Simulation summary

MgAlH4(BH4) [No. 3] by r²SCAN+rVV10 -> total magnetic moment per atom 0.00 Bohr magnetons per atom